At the HSE06 level, RbTa3O7(O2) (C2/m) shows a net moment of 0.00 μB/atom. According to r2SCAN, orthorhombic BaNi2P4 has a net moment of 0.00 μB/atom. At the r2SCAN level, TiSi8N12 (Pm) shows a net moment of 0.00 μB/atom. At the r2SCAN+rVV10 level, HgBe4Te5 (I-4) shows a net moment of 0.00 μB/atom. At the r2SCAN level, CoZr2PTe2 (R-3m) shows a net moment of 0.00 μB/atom. At the r2SCAN level, Mg2Zn (I4/mcm) shows a net moment of 0.00 μB/atom. According to r2SCAN, CrFePt2 (P4/mmm) has a net moment of 0.00 μB/atom. At the r2SCAN level, K2Zn2ZrS5 (Cmcm) shows a net moment of 0.00 μB/atom.